DFT results

compound	space group	functional	total magnetic moment per atom [Bohr magnetons per atom]
Ge$_{2}$O$_{6}$SrZn	C2/m	HSE06	0.00
Ba2SrO3	Immm	r2SCAN+rVV10	0.00